First-principles data

The (010) surface plane of GeSi2N4 (P21/m) (4.4 Å thick film) was studied in DFT-r2SCAN, where its E_vac − E_VBM equals 6.12 eV.
CsRbNa2H4O4 (Cm) was studied in PBE+D4, where its cell volume per atom equals 17.7 Å³/atom.
A neutral H interstitial in La2Sb (I4/mmm) (30-atom cell) was studied in DFT-PBEsol, where its DOS within ~0.4 eV of EF equals 1.065 states/eV per atom.
A neutral Se vacancy in W2S3Se (P3m1) (supercell size: 24 atoms) was studied in PBE+D3(BJ), where its mean outward NN displacement Δr around the defect equals -0.065 angstrom and its maximum host-atom displacement equals 0.082 angstrom.